Task: estimate the r2SCAN meta-GGA result for hexagonal Re (rhenium) (space group P6₃/mmc) ([10-10] tensile deformation with full transverse and shear relaxation) (remark: in r2SCAN the structure is unstable, or nearly so, even before it's strained).
Answer: length of the most stretched Re–Re bond at 12.5% tensile strain 3.001 Å, length of the most stretched Re–Re bond at 15% tensile strain 3.053 Å, length of the most stretched Re–Re bond at 17.5% tensile strain 3.105 Å, length of the most stretched Re–Re bond at 20% tensile strain 3.159 Å, length of the most stretched Re–Re bond at 22.5% tensile strain 3.213 Å and length of the most stretched Re–Re bond at 25% tensile strain 3.268 Å